Computed values

At the HSE06 ΔSCF on r²SCAN+rVV10 geometries level, an F atom (in F6Mo; bonded to Mo, and to Ga of the surface; accepting an H bond from O; one of 2 alike) of reacted MoF6 (split into F5MoO (with O from the slab, on Ga) and F (on Ga)) on hydroxylated β-Ga₂O₃(010) (5.8 terminal OH/nm², 5.8 bridging OH/nm²) (areal coverage of 0.73 per square nanometer) (remark: not checked against measurements; other products may be lower) shows a F 1s core-electron binding energy shift (ΔCEBE) relative to F bound to Mo in an isolated MoF₆ molecule of -3.52 eV. At the PBEsol ΔSCF on r²SCAN+rVV10 geometries level, an F atom (bonded to 3 In of the surface) of reacted F2 (split into 2 × F (on In)) on adsorbate-free In₂O₃(111) in the bixbyite structure (areal coverage of 0.56 per square nanometer) (remark: not checked against measurements; other products may be lower) shows a F 1s binding energy shift relative to F bonded to F in gas-phase F₂ of -6.45 eV. According to PBEsol ΔSCF on r²SCAN+rVV10 geometries, an F atom (in F5W; bonded to W; F-W 1.88 Å) of the adsorbed product of the step WF6 → WF5* + F* on uncovered (111) face of aluminum (areal coverage of 0.91 per square nanometer) (remark: not checked against measurements; the product may have lower forms) has a ΔBE(F 1s) vs. F bonded to W in WF₆(g) (adsorbate-free surface work function Φ added) of -5.28 eV. According to PBEsol ΔSCF on r²SCAN+rVV10 geometries, an F atom (in ClF2; bonded to Cl) of reacted ClF3 (split into ClF2 (on In and O) and F (on Zn)) on bare amorphous InGaZnO4 (coverage 0.86 per nm²) (remark: not checked against measurements; one small patch, and a learned potential made the glass; other products may be lower; less sure, as electrons probably drifted into a level that the hole pulls down) has an EB(F 1s) minus mean EB of the 3 F bonded to Cl in gaseous ClF₃ of -1.19 eV.